Within PBEsol, bismuth arsenate [P2_1/m, #11] is found to have a shear modulus of 27 GPa and a Young's modulus of 68 GPa. the thallium protactinium oxide TlPa3O8 [P6_3/mmc, #194] was studied in r2SCAN+rVV10, where its shear modulus equals 50 GPa and its Young's modulus equals 131 GPa. W2TeSe2S [P3m1] was studied in r2SCAN+rVV10, where its shear modulus equals 38 GPa and its Young's modulus equals 92 GPa. Within r2SCAN, cubic pyrochlore calcium pyrotantalate is found to have a shear modulus of 108 GPa and a Young's modulus of 266 GPa. Within r2SCAN, BaLa3Cu4O12 [Im-3] is found to have a shear modulus of 90 GPa and a Young's modulus of 228 GPa. GeSi8C9 [P3m1, #156] was studied in r2SCAN+rVV10, where its shear modulus equals 197 GPa and its Young's modulus equals 458 GPa. Within r2SCAN, the Co-Ni compound Co13Ni3 [Amm2, #38] is found to have a shear modulus of 101 GPa and a Young's modulus of 265 GPa. NaSiBO4 [P1, #1] was studied in r2SCAN, where its shear modulus equals 67 GPa and its Young's modulus equals 162 GPa.